Compound & System & Theory & Remark & Result \\
\hline
the reaction CH3OH* → CH3* + OH* on Mo(110) precovered with 2.7 CH2CHCH2 per nm² & 1.12 nm² cell & harmonic transition-state theory on r2SCAN+rVV10//rev-vdW-DF2 & the same calculation in rev-vdW-DF2 missed its lab check on clean surfaces' barriers; any barrier to entering the layer is left out; only an estimate, as no saddle converged & log10 of the reaction probability per collision from the gas (300 °C, if the layer doesn't block it) -1.7 \\
transfer of one hydrogen atom from H2O2* to the surface, leaving OOH*, on Ir(111) initially covered with 1.9 EtCp groups/nm² & in-plane cell area 1.61 nm² & harmonic transition-state theory on rev-vdW-DF2 & this method missed its lab check on clean surfaces' barriers; any barrier to entering the layer is left out & log10 of the reaction probability per collision from the gas (300 °C, if the layer doesn't block it) -0.1 \\
reaction Ni(EtCp)2* → Ni(cyclo[C(CHCH3)CHCHCHCH])(EtCp)* + H* on Al/Ni-terminated NiAl(110) precovered with 4.9 C2H5 per nm² & in-plane cell area 1.64 nm² & harmonic transition-state theory on RPBE//rev-vdW-DF2 & may be too fast, as any rise to the separated fragments isn't counted & log10 of the reaction probability per collision from the gas (300 °C, if the layer doesn't block it) -22.0 \\
H loss from adsorbed SiH2I2 to give SiHI2* and H* on Co/Si-terminated CoSi(100) with 20.5 atoms/nm² of predeposited Co & in-plane cell area 1.17 nm² & harmonic transition-state theory on r2SCAN+rVV10//rev-vdW-DF2 & the same calculation in rev-vdW-DF2 missed its lab check on clean surfaces' barriers; the energy of spin polarization is rev-vdW-DF2's; the saddle is mainly another motion than the bond's breaking; the slab's lower magnetic state isn't used; further bonds break past the saddle & log10 of the reaction probability per collision from the gas (300 °C) 0.0 \\
the reaction HCOOH* → HCOO* + H* on Ru(10-15) precovered with 8.9 O per nm² & 1.35 nm² cell & harmonic transition-state theory on RPBE//rev-vdW-DF2 & the layer rearranges into a higher form than its reference, and a lower one may exist; the search may have missed a lower arrangement of the layer; any barrier to entering the layer is left out & log10 of the reaction probability per collision from the gas (300 °C, if the layer doesn't block it) -9.4 \\
the reaction Rh(Me-amd)(CO)2* → Rh(CO)2* + Me-amd* on Rh(111) precovered with 15.9 Zn per nm² & 1.57 nm² cell, Me-amd: N,N'-dimethylacetamidinate & harmonic transition-state theory on RPBE//rev-vdW-DF2 & the saddle is mainly another motion than the bond's breaking; may be too fast, as any rise to the separated fragments isn't counted & log10 of the reaction probability per collision from the gas (300 °C) -13.0 \\
the reaction Ti(N(CH3)2)4* → Ti(CH3NCH2)(N(CH3)2)3* + H* on Si-terminated C54-TiSi2(111) precovered with 13.2 H per nm² & 1.82 nm² cell & harmonic transition-state theory on optB88-vdW//rev-vdW-DF2 & the same calculation in rev-vdW-DF2 missed its lab check on clean surfaces' barriers; the layer has a lower arrangement that the search missed; the surface itself rearranges; counts from the reactant's rearranged layer; the search may have missed a lower arrangement of the layer; may include a further rebuilding of the surface; any barrier to entering the layer is left out; may be too fast, as any rise to the separated fragments isn't counted & log10 of the reaction probability per collision from the gas (300 °C, if the layer doesn't block it) -7.7 \\
the reaction SiH3Cl* → SiH3* + Cl* on Si-terminated NiSi2(111) precovered with 7.8 CO per nm² & 1.15 nm² cell & harmonic transition-state theory on rev-vdW-DF2 & this method missed its lab check on clean surfaces' barriers; the layer has a lower arrangement that the search missed; the surface itself rearranges; counts from the reactant's rearranged layer; the top may be too high, as its layer is in a higher form than the reactant's; the layer is metastable & log10 of the reaction probability per collision from the gas (300 °C, if the layer doesn't block it) -10.5 \\
the reaction Ru(tmm)(CO)3* → Ru(tmm)(CO)2* + CO* on Al-terminated RuAl(100) precovered with 3.1 CH3CH(CH2)CH3 per nm² & 1.61 nm² cell, tmm: trimethylenemethane & harmonic transition-state theory on RPBE//rev-vdW-DF2 & any barrier to entering the layer is left out; may be too fast, as any rise to the separated fragments isn't counted & log10 of the reaction probability per collision from the gas (300 °C, if the layer doesn't block it) -28.0 \\
reaction Cu(iPr-amd)* → Cu* + iPr-amd* on Al-terminated θ-CuAl2(001) precovered with 2.7 CH3CH(CH2)CH3 per nm² & 1.83 nm² cell, iPr-amd: N,N'-diisopropylacetamidinate & harmonic transition-state theory on rev-vdW-DF2 & this method missed its lab check on clean surfaces' barriers; the surface itself rearranges; counts from the reactant's rearranged layer; the search may have missed a lower arrangement of the layer; may be too fast, as any rise to the separated fragments isn't counted & log10 of the reaction probability per collision from the gas (300 °C, if the layer doesn't block it) 0.0 \\
the reaction HCN* → CH* + N* on Si-terminated tetragonal WSi2(112) precovered with 12.1 N per nm² & 1.24 nm² cell & harmonic transition-state theory on RPBE//rev-vdW-DF2 & the layer has a lower arrangement that the search missed; the barrier may be too high, as the path starts above the reactants' lowest state; the saddle has no imaginary mode on a rigid slab; the surface itself rearranges; counts from the reactant's rearranged layer; the top may be too high, as its layer is in a higher form than the reactant's; may include a further rebuilding of the surface; a lower path, on which other bonds change too, may exist; the barrier may be too low, as DFT didn't follow the whole path; any barrier to entering the layer is left out & log10 of the reaction probability per collision from the gas (300 °C, if the layer doesn't block it) -11.2 \\